crystal & case & method & remark & result \\
\hline
a-InGaO (In:Ga = 1:5) & Ga atom (bonded to 5 O; 3.72 Å from the defect) at an O vacancy holding two H (charge 0; as two H on metals; the missing O was bonded to 3 Ga; nearest metals Ga at 1.9 Å, Ga at 1.9 Å, Ga at 2.1 Å, Ga at 3.1 Å and Ga at 3.6 Å) & LAK on r2SCAN geometries & such values missed their lab check; a learned potential made the glass; the sign means little, as η is near 1 & quadrupole coupling C_Q of ⁷¹Ga 9.3 MHz \\
a-GaZnO (Ga:Zn = 5:1) & Ga atom (bonded to 4 O at 1.84 to 1.90 Å) (the lower in coupling of 2 such), no defects, quench #7 & r2SCAN & such values missed their lab check; a learned potential made the glass; the sign means little, as η is near 1 & quadrupole coupling C_Q of ⁷¹Ga 14.7 MHz; field-gradient asymmetry η 0.93 \\